According to PBEsol, tetragonal GaAg3Ca (space group I4mm) (remark: without LO-TO splitting) has a highest optical phonon frequency at Γ of 213 1/cm.